Computed values

Crystal; Space group; Case; Functional; Calculated smallest direct gap [eV]
InAl3As2Sb2; R3m; -3% biaxial strain in the (0001) plane; AM05; 0.373
hexagonal YTlSSe; P-6m2, #187; -1.2% [0001] uniaxial strain; WC; 2.096